Relaxed structures from a DFT study of the gas-phase protolysis IrClF5 + HCl → IrCl2F4 + HF

They can include metastable forms and fragments. Learned potentials proposed many of the starting structures.

A free molecule (2 Cl, 4 F and 1 Ir atoms, quartet), relaxed in ωB97X-D3(BJ):
7
pbc="F F F"
Ir -0.006 0.022 0.014
Cl 1.526 -1.543 0.248
Cl -0.912 -0.943 -1.746
F -1.154 -0.874 1.15
F 0.684 0.92 1.493
F -1.255 1.398 -0.097
F 1.118 1.019 -1.061

An intermediate (2 Cl, 5 F, 1 H and 1 Ir atoms, quartet), relaxed in ωB97X-D3(BJ):
9
pbc="F F F"
Ir -0.289 -0.38 -0.539
Cl -1.298 -0.141 -2.454
F -0.166 1.532 -0.306
F -1.829 -0.365 0.464
F 1.409 -0.366 -1.242
F -0.371 -2.244 -0.691
F 0.717 -0.585 1.367
Cl 0.932 2.22 1.718
H 0.896 0.329 1.685

The reactants' complex (2 Cl, 5 F, 1 H and 1 Ir atoms, quartet), relaxed in ωB97X-D3(BJ):
9
pbc="F F F"
Ir -0.591 0.11 0.433
Cl -0.606 -0.344 -1.827
F -0.42 1.895 0.058
F -2.435 0.192 0.452
F 1.452 0.032 0.474
F -0.573 -1.69 0.78
F -0.578 0.478 2.265
Cl 1.943 -0.497 -2.124
H 1.809 -0.176 -0.512
